Relaxed structures from a DFT study of the etch step (*O)2SiF2 + ClF3(g) → (*O)SiF3 + *OClF2 (ClF3 breaking the Si-O back bond; once the site has reacted with 1 HF) on amorphous SiO2 with 4.1 OH per nm²

They can include metastable forms, forms that only their symmetry keeps from distorting, and reference structures, such as a clean host or a free molecule. Many lattices were held, and may come from another functional. Learned potentials proposed many of the starting structures, and made any amorphous part.

A slab (1 Cl, 5 F, 12 H, 59 O and 29 Si atoms), relaxed in r2SCAN+rVV10 with the first 34 atoms held:
106
Lattice="12.0481 0 0 -0.1842 12.0409 0 0 0 25" pbc="T T F"
H 6.495 8.504 6
H 1.397 2.37 6.221
H 5.891 4.253 6.189
H 11.44 11.547 6.235
O 0.269 11.591 6.618
O 0.771 2.226 6.933
O 8.161 3.645 7.092
H 10.633 4.226 7.212
Si 6.606 3.958 7.436
Si 6.571 8.685 7.449
Si 0.771 0.764 7.654
O 7.192 10.182 7.744
H 2.94 4.14 7.884
Si 9.444 3.98 8.027
O 5.941 2.668 8.148
O 7.549 7.546 8.092
O 5.076 8.57 8.086
O 2.237 0.405 8.21
O 6.488 5.182 8.481
O 9.145 0.083 8.704
O 11.695 0.874 8.784
O 9.067 5.368 8.81
O 3.884 10.753 8.875
O 9.703 2.679 8.951
Si 7.654 6.183 8.968
Si 7.948 10.878 9.001
Si 3.326 0.06 9.347
Si 10.2 1.178 9.301
Si 4.285 9.267 9.312
O 8.806 9.659 9.647
O 2.968 8.441 9.835
O 6.863 11.426 10.101
O 5.329 9.28 10.562
O 2.308 11.819 10.685
Si 2.916 4.263 9.352
O 2.933 5.861 9.491
Si 5.332 2.531 9.644
O 4.485 1.151 9.665
O 4.293 3.707 9.999
O 1.692 3.557 10.189
O 7.366 6.486 10.526
Si 2.861 7.019 10.588
O 6.562 2.725 10.689
O 10.242 1.012 10.901
Si 9.313 9.564 11.188
O 1.456 6.794 11.365
O 10.873 9.896 11.364
O 4.179 7.019 11.549
Si 1.278 3.219 11.739
Si 7.157 11.522 11.711
O 11.723 2.993 11.845
O 9.012 8.098 11.769
O 9.052 3.099 11.922
Si 7.705 7.164 11.946
Si 4.987 8.399 11.909
Si 7.518 2.558 11.98
O 8.473 10.655 12.033
Si 10.372 2.123 12.077
Si 2.081 0.258 12.167
O 7.625 0.981 12.195
O 2.067 1.886 12.255
O 0.396 11.766 12.366
O 6.431 8.011 12.503
O 1.685 4.509 12.662
Si 11.674 10.385 12.683
Si 1.22 6.065 12.797
O 6.02 11.022 12.751
O 3.986 9.21 12.877
O 8.058 6.075 13.066
O 0.64 9.182 13.052
O 6.837 3.293 13.286
O 2.853 11.607 13.283
O 11.739 6.127 13.354
O 10.357 1.362 13.486
F 4.173 3.349 13.715
O 2.049 7.014 13.847
H 7.424 3.835 13.904
O 10.682 10.761 13.904
Si 3.46 10.266 13.986
Si 1.31 8.409 14.318
Si 6.183 11.016 14.391
Si 10.553 0.17 14.588
Si 8.264 6.221 14.675
Cl 5.307 2.87 14.809
O 6.833 0.422 14.908
Si 11.342 6.53 14.901
O 2.38 9.465 14.914
O 7.226 9.875 14.909
O 4.695 10.688 14.932
O 9.759 6.751 14.988
O 8.016 4.669 15.106
H 8.093 10.261 15.13
H 7.151 8.102 15.243
O 0.11 7.902 15.296
O 7.17 7.138 15.396
O 9.008 12.004 15.428
O 11.853 0.518 15.497
F 8.947 2.316 15.787
H 8.483 4.145 15.767
Si 7.969 1.022 15.934
O 11.735 5.325 15.916
H 11.837 1.341 15.992
F 4.18 2.622 15.963
F 6.692 2.339 16.238
H 0.463 5.441 16.468
F 7.822 0.566 17.44

A slab (1 Cl, 5 F, 12 H, 59 O and 29 Si atoms), relaxed in r2SCAN+rVV10 with the first 34 atoms held:
106
Lattice="12.0481 0 0 -0.1842 12.0409 0 0 0 25" pbc="T T F"
H 6.495 8.504 6
H 1.397 2.37 6.221
H 5.891 4.253 6.189
H 11.44 11.547 6.235
O 0.269 11.591 6.618
O 0.771 2.226 6.933
O 8.161 3.645 7.092
H 10.633 4.226 7.212
Si 6.606 3.958 7.436
Si 6.571 8.685 7.449
Si 0.771 0.764 7.654
O 7.192 10.182 7.744
H 2.94 4.14 7.884
Si 9.444 3.98 8.027
O 5.941 2.668 8.148
O 7.549 7.546 8.092
O 5.076 8.57 8.086
O 2.237 0.405 8.21
O 6.488 5.182 8.481
O 9.145 0.083 8.704
O 11.695 0.874 8.784
O 9.067 5.368 8.81
O 3.884 10.753 8.875
O 9.703 2.679 8.951
Si 7.654 6.183 8.968
Si 7.948 10.878 9.001
Si 3.326 0.06 9.347
Si 10.2 1.178 9.301
Si 4.285 9.267 9.312
O 8.806 9.659 9.647
O 2.968 8.441 9.835
O 6.863 11.426 10.101
O 5.329 9.28 10.562
O 2.308 11.819 10.685
Si 2.917 4.263 9.351
O 2.932 5.862 9.488
Si 5.332 2.532 9.644
O 4.485 1.151 9.664
O 4.294 3.708 9.999
O 1.694 3.554 10.186
O 7.369 6.486 10.527
Si 2.86 7.018 10.588
O 6.563 2.727 10.688
O 10.242 1.014 10.901
Si 9.315 9.567 11.187
O 1.457 6.787 11.365
O 10.875 9.899 11.361
O 4.18 7.017 11.546
Si 1.282 3.217 11.737
Si 7.157 11.524 11.711
O 11.725 2.996 11.842
O 9.013 8.102 11.768
O 9.053 3.102 11.921
Si 7.708 7.167 11.946
Si 4.987 8.397 11.908
Si 7.519 2.56 11.978
O 8.476 10.66 12.03
Si 10.374 2.127 12.075
Si 2.081 0.255 12.168
O 7.622 0.983 12.197
O 2.067 1.883 12.255
O 0.396 11.764 12.368
O 6.432 8.009 12.503
O 1.697 4.504 12.659
Si 11.673 10.384 12.683
Si 1.228 6.058 12.799
O 6.023 11.02 12.753
O 3.985 9.208 12.874
O 8.069 6.081 13.067
O 0.636 9.181 13.052
O 6.836 3.3 13.282
O 2.856 11.604 13.281
O 11.743 6.103 13.355
O 10.361 1.368 13.486
F 4.183 3.337 13.68
O 2.048 7.019 13.842
H 7.423 3.844 13.902
O 10.675 10.761 13.899
Si 3.459 10.262 13.986
Si 1.308 8.408 14.318
Si 6.184 11.011 14.394
Si 10.552 0.172 14.584
Si 8.274 6.221 14.677
Cl 5.303 2.861 14.784
O 6.83 0.416 14.913
Si 11.35 6.522 14.892
O 2.376 9.465 14.913
O 7.229 9.871 14.909
O 4.696 10.679 14.931
O 9.767 6.758 14.999
O 8.029 4.666 15.098
H 8.095 10.26 15.132
O 0.1 7.904 15.29
H 7.157 8.096 15.251
O 7.177 7.131 15.401
O 9.005 12.01 15.422
O 11.855 0.51 15.49
H 8.493 4.122 15.744
F 8.952 2.32 15.785
Si 7.966 1.028 15.935
H 11.889 1.368 15.92
F 4.164 2.592 15.923
O 11.818 5.3 15.856
F 6.7 2.335 16.233
H -0.002 5.513 16.764
F 7.835 0.57 17.442

A slab (1 Cl, 5 F, 12 H, 59 O and 29 Si atoms), relaxed in r2SCAN+rVV10 with the first 34 atoms held:
106
Lattice="12.0481 0 0 -0.1842 12.0409 0 0 0 25" pbc="T T F"
H 6.495 8.504 6
H 1.397 2.37 6.221
H 5.891 4.253 6.189
H 11.44 11.547 6.235
O 0.269 11.591 6.618
O 0.771 2.226 6.933
O 8.161 3.645 7.092
H 10.633 4.226 7.212
Si 6.606 3.958 7.436
Si 6.571 8.685 7.449
Si 0.771 0.764 7.654
O 7.192 10.182 7.744
H 2.94 4.14 7.884
Si 9.444 3.98 8.027
O 5.941 2.668 8.148
O 7.549 7.546 8.092
O 5.076 8.57 8.086
O 2.237 0.405 8.21
O 6.488 5.182 8.481
O 9.145 0.083 8.704
O 11.695 0.874 8.784
O 9.067 5.368 8.81
O 3.884 10.753 8.875
O 9.703 2.679 8.951
Si 7.654 6.183 8.968
Si 7.948 10.878 9.001
Si 3.326 0.06 9.347
Si 10.2 1.178 9.301
Si 4.285 9.267 9.312
O 8.806 9.659 9.647
O 2.968 8.441 9.835
O 6.863 11.426 10.101
O 5.329 9.28 10.562
O 2.308 11.819 10.685
Si 2.952 4.265 9.349
O 2.949 5.863 9.487
Si 5.345 2.52 9.643
O 4.477 1.153 9.661
O 4.328 3.715 9.999
O 1.735 3.549 10.181
O 7.351 6.473 10.527
Si 2.865 7.018 10.585
O 6.596 2.65 10.655
O 10.265 1.04 10.907
Si 9.268 9.535 11.199
O 1.455 6.796 11.356
O 10.814 9.913 11.402
O 4.18 7.018 11.549
Si 1.302 3.234 11.725
Si 7.145 11.545 11.712
O 11.735 3.064 11.776
O 9.009 8.054 11.762
O 9.05 3.152 11.888
Si 4.988 8.395 11.909
Si 10.383 2.21 12.028
Si 7.529 2.556 11.973
Si 7.691 7.134 11.953
O 8.379 10.57 12.065
Si 2.071 0.256 12.164
O 7.755 0.976 12.178
O 2.041 1.882 12.265
O 0.382 11.76 12.349
O 6.434 8.012 12.507
O 1.706 4.515 12.656
Si 11.627 10.411 12.702
Si 1.224 6.064 12.789
O 5.956 11.172 12.753
O 3.987 9.214 12.869
O 8.027 6.043 13.079
O 0.546 9.192 13.118
O 6.735 3.226 13.212
O 2.828 11.592 13.284
O 11.743 6.111 13.352
O 10.43 1.526 13.489
O 2.038 7.033 13.831
H 7.247 3.713 13.898
O 10.632 10.889 13.908
Si 3.439 10.25 13.983
Si 1.279 8.397 14.337
Si 6.102 11.175 14.399
Si 10.761 0.349 14.543
Si 8.256 6.182 14.682
Cl 5.377 1.924 14.846
F 4.125 3.167 14.804
H 8.163 10.4 14.803
Si 11.327 6.495 14.898
O 2.357 9.455 14.911
O 7.241 10.133 14.91
O 4.668 10.67 14.937
O 6.621 0.623 14.995
O 9.748 6.754 14.959
O 8.076 4.624 15.129
O 0.121 0.615 15.292
O 0.108 7.851 15.329
H 7.18 8.071 15.307
H 0.434 1.511 15.434
O 7.181 7.11 15.432
O 9.516 0.285 15.593
O 11.687 5.272 15.904
H 8.142 4.317 16.037
F 4.515 1.234 16.065
H 0.418 5.359 16.457
F 8.214 2.294 16.712
Si 8.91 0.896 16.936
F 7.704 11.953 17.588
F 10.06 1.164 17.971

A slab (1 Cl, 5 F, 12 H, 59 O and 29 Si atoms), relaxed in r2SCAN+rVV10 with the first 34 atoms held:
106
Lattice="12.0481 0 0 -0.1842 12.0409 0 0 0 25" pbc="T T F"
H 6.495 8.504 6
H 1.397 2.37 6.221
H 5.891 4.253 6.189
H 11.44 11.547 6.235
O 0.269 11.591 6.618
O 0.771 2.226 6.933
O 8.161 3.645 7.092
H 10.633 4.226 7.212
Si 6.606 3.958 7.436
Si 6.571 8.685 7.449
Si 0.771 0.764 7.654
O 7.192 10.182 7.744
H 2.94 4.14 7.884
Si 9.444 3.98 8.027
O 5.941 2.668 8.148
O 7.549 7.546 8.092
O 5.076 8.57 8.086
O 2.237 0.405 8.21
O 6.488 5.182 8.481
O 9.145 0.083 8.704
O 11.695 0.874 8.784
O 9.067 5.368 8.81
O 3.884 10.753 8.875
O 9.703 2.679 8.951
Si 7.654 6.183 8.968
Si 7.948 10.878 9.001
Si 3.326 0.06 9.347
Si 10.2 1.178 9.301
Si 4.285 9.267 9.312
O 8.806 9.659 9.647
O 2.968 8.441 9.835
O 6.863 11.426 10.101
O 5.329 9.28 10.562
O 2.308 11.819 10.685
Si 2.951 4.262 9.352
O 2.963 5.862 9.492
Si 5.35 2.515 9.646
O 4.48 1.149 9.657
O 4.322 3.704 10.002
O 1.721 3.571 10.19
O 7.363 6.473 10.528
O 6.609 2.639 10.642
Si 2.867 7.019 10.583
O 10.26 1.032 10.906
Si 9.277 9.536 11.194
O 1.449 6.8 11.345
O 10.825 9.912 11.38
O 4.168 7.028 11.565
Si 1.283 3.236 11.729
Si 7.156 11.562 11.707
O 11.723 3.047 11.794
O 9.015 8.062 11.775
O 9.046 3.143 11.905
Si 4.995 8.397 11.913
Si 10.366 2.189 12.045
Si 7.507 2.572 11.993
Si 7.705 7.123 11.956
O 8.382 10.566 12.07
Si 2.07 0.268 12.161
O 7.755 0.984 12.183
O 2.051 1.895 12.257
O 0.377 11.783 12.337
O 6.44 7.994 12.5
O 1.676 4.524 12.67
Si 11.635 10.424 12.678
Si 1.208 6.079 12.775
O 5.976 11.159 12.751
O 4.025 9.225 12.899
O 8.059 6.039 13.08
O 0.585 9.216 13.077
O 6.68 3.252 13.178
O 11.722 6.138 13.336
O 2.822 11.595 13.278
O 10.409 1.486 13.496
O 2.018 7.036 13.833
H 7.164 3.649 13.927
O 10.628 10.863 13.879
Si 3.448 10.275 13.99
Si 1.281 8.426 14.316
H 7.998 9.825 14.28
Si 6.145 11.03 14.375
Si 10.738 0.308 14.56
Si 8.244 6.132 14.691
O 7.165 9.811 14.772
Si 11.297 6.554 14.865
O 2.368 9.463 14.91
O 4.672 10.723 14.949
O 6.904 0.35 15.039
O 9.724 6.756 14.999
O 8.131 4.575 15.135
O 0.101 0.546 15.297
O 0.078 7.904 15.286
H 7.07 7.969 15.302
O 7.133 7.01 15.444
O 9.515 0.278 15.623
H 0.196 1.293 15.904
O 11.702 5.337 15.9
H 0.578 5.069 15.957
Si 8.049 0.648 16.126
H 8.12 4.342 16.07
F 7.983 2.184 16.48
F 0.145 2.759 16.996
Cl 10.697 3.662 17.35
F 7.575 11.912 17.459
F 9.236 4.507 17.743
F 10.232 2.435 18.3

A slab (1 Cl, 5 F, 12 H, 59 O and 29 Si atoms), relaxed in r2SCAN+rVV10 with the first 34 atoms held:
106
Lattice="12.0481 0 0 -0.1842 12.0409 0 0 0 25" pbc="T T F"
H 6.495 8.504 6
H 1.397 2.37 6.221
H 5.891 4.253 6.189
H 11.44 11.547 6.235
O 0.269 11.591 6.618
O 0.771 2.226 6.933
O 8.161 3.645 7.092
H 10.633 4.226 7.212
Si 6.606 3.958 7.436
Si 6.571 8.685 7.449
Si 0.771 0.764 7.654
O 7.192 10.182 7.744
H 2.94 4.14 7.884
Si 9.444 3.98 8.027
O 5.941 2.668 8.148
O 7.549 7.546 8.092
O 5.076 8.57 8.086
O 2.237 0.405 8.21
O 6.488 5.182 8.481
O 9.145 0.083 8.704
O 11.695 0.874 8.784
O 9.067 5.368 8.81
O 3.884 10.753 8.875
O 9.703 2.679 8.951
Si 7.654 6.183 8.968
Si 7.948 10.878 9.001
Si 3.326 0.06 9.347
Si 10.2 1.178 9.301
Si 4.285 9.267 9.312
O 8.806 9.659 9.647
O 2.968 8.441 9.835
O 6.863 11.426 10.101
O 5.329 9.28 10.562
O 2.308 11.819 10.685
Si 2.945 4.275 9.347
O 2.968 5.871 9.497
Si 5.333 2.519 9.637
O 4.478 1.15 9.655
O 4.312 3.708 10.003
O 1.714 3.577 10.169
O 7.355 6.466 10.528
Si 2.863 7.026 10.594
O 6.574 2.657 10.659
O 10.276 1.039 10.905
Si 9.263 9.526 11.2
O 1.445 6.804 11.348
O 10.803 9.92 11.406
O 4.162 7.041 11.577
Si 1.288 3.253 11.713
Si 7.145 11.554 11.709
O 11.726 3.083 11.779
O 9.057 3.159 11.845
O 9.013 8.045 11.768
Si 7.543 2.554 11.941
Si 4.997 8.405 11.926
Si 10.383 2.213 12.025
Si 7.701 7.112 11.96
O 7.792 0.98 12.149
O 8.346 10.536 12.077
Si 2.052 0.275 12.152
O 2.035 1.903 12.237
O 0.353 11.8 12.318
O 6.443 7.987 12.509
O 1.71 4.533 12.647
Si 11.62 10.444 12.696
Si 1.222 6.084 12.788
O 5.951 11.228 12.753
O 4.052 9.249 12.921
O 8.058 6.006 13.062
O 0.568 9.242 13.108
O 6.812 3.258 13.205
O 2.778 11.586 13.269
O 11.745 6.123 13.358
O 10.403 1.536 13.487
O 2.035 7.062 13.821
H 7.443 3.626 13.879
O 10.621 10.908 13.897
Si 3.444 10.3 13.999
F 4.341 1.95 14.12
Cl 4.718 3.627 14.224
H 7.859 9.718 14.25
Si 1.288 8.437 14.327
F 5.039 5.388 14.37
Si 6.116 11.118 14.387
Si 10.707 0.355 14.554
Si 8.379 5.963 14.65
O 7.117 9.928 14.825
O 8.529 4.342 14.884
Si 11.35 6.524 14.907
O 2.377 9.472 14.919
O 6.859 0.462 15.039
F 3.326 3.87 15.046
O 9.761 6.736 14.976
O 4.634 10.825 14.952
O 0.069 0.607 15.307
O 0.105 7.9 15.311
H 6.339 6.398 15.356
O 9.48 0.343 15.608
O 7.252 6.636 15.575
H 0.248 1.467 15.693
H 8.498 3.967 15.771
O 11.765 5.325 15.923
Si 8.016 0.695 16.127
F 7.969 2.231 16.529
H 0.486 5.47 16.478
F 7.546 11.944 17.45

A slab (1 Cl, 5 F, 12 H, 59 O and 29 Si atoms), relaxed in r2SCAN+rVV10 with the first 34 atoms held:
106
Lattice="12.0481 0 0 -0.1842 12.0409 0 0 0 25" pbc="T T F"
H 6.495 8.504 6
H 1.397 2.37 6.221
H 5.891 4.253 6.189
H 11.44 11.547 6.235
O 0.269 11.591 6.618
O 0.771 2.226 6.933
O 8.161 3.645 7.092
H 10.633 4.226 7.212
Si 6.606 3.958 7.436
Si 6.571 8.685 7.449
Si 0.771 0.764 7.654
O 7.192 10.182 7.744
H 2.94 4.14 7.884
Si 9.444 3.98 8.027
O 5.941 2.668 8.148
O 7.549 7.546 8.092
O 5.076 8.57 8.086
O 2.237 0.405 8.21
O 6.488 5.182 8.481
O 9.145 0.083 8.704
O 11.695 0.874 8.784
O 9.067 5.368 8.81
O 3.884 10.753 8.875
O 9.703 2.679 8.951
Si 7.654 6.183 8.968
Si 7.948 10.878 9.001
Si 3.326 0.06 9.347
Si 10.2 1.178 9.301
Si 4.285 9.267 9.312
O 8.806 9.659 9.647
O 2.968 8.441 9.835
O 6.863 11.426 10.101
O 5.329 9.28 10.562
O 2.308 11.819 10.685
Si 2.944 4.267 9.349
O 2.957 5.866 9.493
O 4.483 1.148 9.64
Si 5.338 2.518 9.643
O 4.314 3.707 10.005
O 1.712 3.57 10.175
O 7.36 6.474 10.527
O 6.61 2.685 10.629
Si 2.861 7.02 10.588
O 10.255 1.03 10.906
Si 9.283 9.543 11.193
O 1.45 6.794 11.357
O 10.837 9.88 11.394
O 4.168 7.029 11.563
Si 1.27 3.241 11.713
Si 7.155 11.556 11.708
O 11.705 3.082 11.772
O 8.996 8.077 11.78
Si 7.521 2.572 11.949
O 9.049 3.141 11.876
Si 4.987 8.401 11.914
Si 10.375 2.198 12.029
Si 7.694 7.132 11.954
O 8.422 10.61 12.057
Si 2.056 0.26 12.158
O 7.704 0.994 12.197
O 1.983 1.883 12.245
O 0.358 11.768 12.313
O 6.43 7.994 12.508
F 4.728 1.6 12.688
O 1.691 4.513 12.659
Si 11.644 10.406 12.689
Si 1.215 6.066 12.791
O 6.007 11.088 12.753
O 4.016 9.224 12.902
O 8.052 6.044 13.073
O 0.591 9.208 13.111
O 6.803 3.354 13.182
O 2.754 11.554 13.293
O 11.734 6.123 13.353
O 10.409 1.501 13.484
O 2.035 7.026 13.836
H 7.364 3.76 13.895
O 10.643 10.862 13.895
Si 3.431 10.265 13.998
Cl 4.831 2.72 14.099
Si 1.294 8.403 14.34
H 8.004 9.796 14.39
Si 6.143 11.003 14.377
Si 10.736 0.317 14.54
F 3.411 2.145 14.701
Si 8.284 6.134 14.677
O 7.142 9.785 14.83
Si 11.322 6.522 14.896
O 2.383 9.436 14.939
O 4.66 10.737 14.942
O 6.908 0.338 15.018
O 9.742 6.79 14.954
O 8.226 4.551 15.073
O 0.099 0.584 15.285
O 0.105 7.878 15.321
F 4.982 3.806 15.448
H 7.053 7.902 15.358
O 7.154 6.944 15.478
O 9.512 0.276 15.603
H 0.31 1.472 15.582
O 11.697 5.307 15.907
H 8.057 4.242 15.967
Si 8.048 0.647 16.107
F 7.965 2.187 16.451
H 0.383 5.451 16.508
F 7.577 11.919 17.445

A slab (1 Cl, 5 F, 12 H, 59 O and 29 Si atoms), relaxed in r2SCAN+rVV10 with the first 34 atoms held:
106
Lattice="12.0481 0 0 -0.1842 12.0409 0 0 0 25" pbc="T T F"
H 6.495 8.504 6
H 1.397 2.37 6.221
H 5.891 4.253 6.189
H 11.44 11.547 6.235
O 0.269 11.591 6.618
O 0.771 2.226 6.933
O 8.161 3.645 7.092
H 10.633 4.226 7.212
Si 6.606 3.958 7.436
Si 6.571 8.685 7.449
Si 0.771 0.764 7.654
O 7.192 10.182 7.744
H 2.94 4.14 7.884
Si 9.444 3.98 8.027
O 5.941 2.668 8.148
O 7.549 7.546 8.092
O 5.076 8.57 8.086
O 2.237 0.405 8.21
O 6.488 5.182 8.481
O 9.145 0.083 8.704
O 11.695 0.874 8.784
O 9.067 5.368 8.81
O 3.884 10.753 8.875
O 9.703 2.679 8.951
Si 7.654 6.183 8.968
Si 7.948 10.878 9.001
Si 3.326 0.06 9.347
Si 10.2 1.178 9.301
Si 4.285 9.267 9.312
O 8.806 9.659 9.647
O 2.968 8.441 9.835
O 6.863 11.426 10.101
O 5.329 9.28 10.562
O 2.308 11.819 10.685
Si 2.953 4.266 9.347
O 2.954 5.865 9.483
Si 5.345 2.518 9.645
O 4.476 1.153 9.656
O 4.328 3.715 9.999
O 1.732 3.552 10.175
O 7.347 6.464 10.529
Si 2.86 7.016 10.584
O 6.591 2.638 10.663
O 10.261 1.041 10.907
Si 9.247 9.53 11.208
O 1.45 6.788 11.349
O 10.785 9.91 11.446
O 4.176 7.017 11.548
Si 1.298 3.236 11.718
Si 7.137 11.563 11.705
O 11.731 3.07 11.767
O 8.992 8.049 11.764
O 9.043 3.159 11.879
Si 4.981 8.394 11.908
Si 10.374 2.225 12.013
Si 7.515 2.57 11.993
Si 7.679 7.123 11.958
O 8.352 10.563 12.079
Si 2.061 0.255 12.161
O 7.756 0.983 12.195
O 2.031 1.88 12.255
O 0.366 11.755 12.312
O 6.426 8.011 12.508
O 1.707 4.513 12.652
Si 11.627 10.412 12.721
O 5.922 11.189 12.715
Si 1.219 6.062 12.788
O 3.985 9.21 12.875
O 8.01 6.047 13.099
O 0.542 9.196 13.141
O 6.744 3.26 13.223
O 11.74 6.108 13.347
O 2.8 11.571 13.281
O 10.409 1.539 13.481
O 2.041 7.034 13.816
H 7.277 3.778 13.852
Si 3.414 10.237 13.985
O 10.682 10.954 13.956
Si 1.272 8.378 14.353
Si 6.042 11.23 14.35
Si 10.986 0.445 14.498
H 8.119 10.398 14.503
F 4.222 2.234 14.687
Si 8.251 6.248 14.7
O 6.374 0.727 14.854
Si 11.313 6.485 14.9
O 9.742 6.83 14.91
O 2.352 9.438 14.925
O 7.242 10.283 14.891
O 4.644 10.68 14.935
O 0.444 0.678 15.018
O 8.121 4.732 15.293
O 0.106 7.829 15.336
H 7.145 8.143 15.289
O 7.161 7.185 15.422
H 0.604 1.489 15.511
Si 5.39 1.738 15.605
O 9.894 0.349 15.809
H 11.275 4.453 15.912
O 11.714 5.316 15.928
F 10.865 2.639 16
H 7.456 4.57 15.97
F 6.192 2.992 16.124
Cl 9.371 1.682 16.564
F 4.741 1.078 16.87
F 8.012 0.844 17.149

A slab (1 Cl, 5 F, 12 H, 59 O and 29 Si atoms), relaxed in r2SCAN+rVV10 with the first 34 atoms held:
106
Lattice="12.0481 0 0 -0.1842 12.0409 0 0 0 25" pbc="T T F"
H 6.495 8.504 6
H 1.397 2.37 6.221
H 5.891 4.253 6.189
H 11.44 11.547 6.235
O 0.269 11.591 6.618
O 0.771 2.226 6.933
O 8.161 3.645 7.092
H 10.633 4.226 7.212
Si 6.606 3.958 7.436
Si 6.571 8.685 7.449
Si 0.771 0.764 7.654
O 7.192 10.182 7.744
H 2.94 4.14 7.884
Si 9.444 3.98 8.027
O 5.941 2.668 8.148
O 7.549 7.546 8.092
O 5.076 8.57 8.086
O 2.237 0.405 8.21
O 6.488 5.182 8.481
O 9.145 0.083 8.704
O 11.695 0.874 8.784
O 9.067 5.368 8.81
O 3.884 10.753 8.875
O 9.703 2.679 8.951
Si 7.654 6.183 8.968
Si 7.948 10.878 9.001
Si 3.326 0.06 9.347
Si 10.2 1.178 9.301
Si 4.285 9.267 9.312
O 8.806 9.659 9.647
O 2.968 8.441 9.835
O 6.863 11.426 10.101
O 5.329 9.28 10.562
O 2.308 11.819 10.685
Si 2.985 4.274 9.347
O 2.987 5.872 9.489
Si 5.353 2.507 9.639
O 4.473 1.153 9.657
O 4.357 3.718 10.005
O 1.762 3.568 10.169
O 7.336 6.442 10.541
O 6.638 2.59 10.606
Si 2.86 7.021 10.589
O 10.265 1.03 10.906
Si 9.198 9.519 11.226
O 1.442 6.791 11.339
O 10.734 9.9 11.476
O 4.161 7.034 11.571
O 11.738 3.102 11.698
Si 1.305 3.26 11.702
Si 7.109 11.575 11.716
O 9.075 3.161 11.809
O 8.96 8.026 11.781
Si 7.556 2.566 11.937
Si 4.966 8.415 11.92
Si 10.406 2.24 11.979
Si 7.651 7.102 11.977
Si 2.021 0.267 12.14
O 8.276 10.529 12.084
O 7.753 0.995 12.238
O 2.005 1.89 12.241
O 0.32 11.78 12.253
O 6.404 8 12.535
O 1.686 4.531 12.653
Si 11.607 10.433 12.712
O 5.816 11.288 12.653
Si 1.202 6.082 12.786
O 3.982 9.239 12.89
O 6.836 3.384 13.127
O 7.935 6.001 13.136
O 0.574 9.249 13.102
H 7.142 4.308 13.176
O 11.724 6.131 13.344
O 2.746 11.591 13.269
O 10.48 1.6 13.467
F 4.137 3.249 13.61
O 2.02 7.062 13.812
Si 3.393 10.278 13.984
O 10.708 10.993 13.972
Si 5.793 11.69 14.247
Si 1.264 8.422 14.332
O 5.609 1.216 14.406
Si 11.062 0.483 14.464
Si 4.765 2.491 14.825
Si 8.252 6.204 14.754
O 0.538 0.691 14.94
Si 11.308 6.541 14.894
O 9.726 6.832 14.894
O 2.352 9.459 14.929
O 4.606 10.806 14.904
O 7.21 11.314 14.901
H 6.879 7.971 15.03
O 0.063 7.917 15.29
O 7.126 7.135 15.436
H 0.735 1.456 15.492
O 8.246 4.747 15.462
H 7.578 11.928 15.548
H 7.392 4.312 15.587
F 5.626 3.506 15.676
F 3.566 2.065 15.752
O 10.051 0.632 15.854
H 11.47 4.525 15.963
O 11.779 5.441 15.96
Cl 9.544 2.121 16.213
F 11.251 2.773 16.166
F 7.88 1.585 16.295

A slab (1 Cl, 5 F, 12 H, 59 O and 29 Si atoms), relaxed in r2SCAN+rVV10 with the first 34 atoms held:
106
Lattice="12.0481 0 0 -0.1842 12.0409 0 0 0 25" pbc="T T F"
H 6.495 8.504 6
H 1.397 2.37 6.221
H 5.891 4.253 6.189
H 11.44 11.547 6.235
O 0.269 11.591 6.618
O 0.771 2.226 6.933
O 8.161 3.645 7.092
H 10.633 4.226 7.212
Si 6.606 3.958 7.436
Si 6.571 8.685 7.449
Si 0.771 0.764 7.654
O 7.192 10.182 7.744
H 2.94 4.14 7.884
Si 9.444 3.98 8.027
O 5.941 2.668 8.148
O 7.549 7.546 8.092
O 5.076 8.57 8.086
O 2.237 0.405 8.21
O 6.488 5.182 8.481
O 9.145 0.083 8.704
O 11.695 0.874 8.784
O 9.067 5.368 8.81
O 3.884 10.753 8.875
O 9.703 2.679 8.951
Si 7.654 6.183 8.968
Si 7.948 10.878 9.001
Si 3.326 0.06 9.347
Si 10.2 1.178 9.301
Si 4.285 9.267 9.312
O 8.806 9.659 9.647
O 2.968 8.441 9.835
O 6.863 11.426 10.101
O 5.329 9.28 10.562
O 2.308 11.819 10.685
Si 2.968 4.265 9.344
O 2.961 5.863 9.485
Si 5.352 2.514 9.646
O 4.473 1.154 9.658
O 4.341 3.717 10
O 1.75 3.538 10.163
O 7.345 6.47 10.525
Si 2.861 7.016 10.582
O 6.603 2.618 10.652
O 10.27 1.049 10.906
Si 9.239 9.522 11.208
O 1.444 6.79 11.337
O 10.772 9.926 11.455
O 4.169 7.021 11.554
O 11.727 3.102 11.726
Si 1.297 3.242 11.701
Si 7.138 11.566 11.709
O 8.996 8.041 11.768
O 9.035 3.17 11.874
Si 4.985 8.393 11.911
Si 10.374 2.254 11.99
Si 7.51 2.562 11.996
Si 7.683 7.109 11.962
O 8.333 10.54 12.086
Si 2.056 0.252 12.158
O 7.792 0.977 12.18
O 2.006 1.879 12.267
O 0.363 11.757 12.336
O 6.429 7.999 12.509
O 1.713 4.514 12.637
Si 11.604 10.423 12.737
O 5.93 11.213 12.738
Si 1.218 6.062 12.775
O 4 9.222 12.882
O 8.024 6.018 13.077
O 6.699 3.217 13.205
O 0.496 9.198 13.174
O 11.741 6.095 13.335
O 2.789 11.574 13.287
O 10.465 1.591 13.465
O 2.036 7.041 13.8
H 7.194 3.678 13.915
Si 3.41 10.24 13.991
O 10.653 10.986 13.966
H 8.027 10.074 14.34
Si 1.255 8.367 14.361
Si 6.074 11.129 14.37
Si 10.941 0.474 14.498
Si 8.265 6.082 14.689
O 7.186 10.029 14.813
Si 11.338 6.416 14.907
O 2.339 9.434 14.919
O 4.631 10.696 14.946
O 6.616 0.542 14.991
O 9.752 6.665 14.976
O 0.333 0.744 15.164
H 0.673 1.64 15.237
O 8.082 4.537 15.151
O 0.102 7.781 15.341
H 7.107 7.937 15.27
O 7.166 6.987 15.436
O 9.761 0.534 15.745
F 4.979 2.485 15.653
H 8.735 4.027 15.655
O 11.817 5.222 15.879
H 11.254 4.443 16.008
F 10.15 2.988 16.123
Si 6.082 1.499 16.153
F 7.292 2.325 16.72
Cl 10.131 1.332 17.079
F 5.486 0.668 17.342
F 10 11.973 18.03
